First-principles data

Q: What does PBE give for a neutral carbon self-interstitial (Cᵢ) in 4H-carborundum (32 atoms per supercell) (remark: doubtful: the moment doesn't fit the electron count, so bands are partly filled on this k-mesh)?
A: The cell spin magnetic moment is 0.873 Bohr magnetons and the largest atomic spin magnetic moment is 0.132 Bohr magnetons.

Q: What does CHGNet 0.3.0 (machine-learned potential) give for the (112̄0) facet of Al₂HfO₆Pb in No. 164 (slab thickness = 5.2 Å)?
A: The surface energy γ is 0.50 J/m².

Q: What does PBE give for the (112̄0) facet of Pb₃Si₅ in No. 160 (slab thickness = 6.4 Å)?
A: The density of states within about 0.2 eV of the Fermi energy is 0.198 states/eV per atom.

Task: estimate the PW91 result for the (100) facet of ordered PbSe₀.₆Te₀.₄ in No. 12 (slab thickness = 19.4 Å) (remark: doubtful: it includes the strain energy of another functional's geometry).
Answer: surface energy γ 0.35 J/m²

Q: What does PBEsol give for the (11-20) surface of Hg2SSe in P3m1 (6.4 Å film)?
A: The EA is 4.45 eV.

Q: What does MACE-MPA-0 (machine-learned potential) give for GaO₃Sc in No. 12?
A: The ΔEf is -2.88 eV per atom.

Q: What does PBEsol give for Al₃As₃In₂P₂ in No. 160 (remark: doubtful)?
A: The electron band mass is 0.09 m₀.

Q: What does PBEsol give for the (100) facet of Ag₃Mg in No. 139 (slab thickness = 4.1 Å)?
A: The E_vac − EF is 4.19 eV.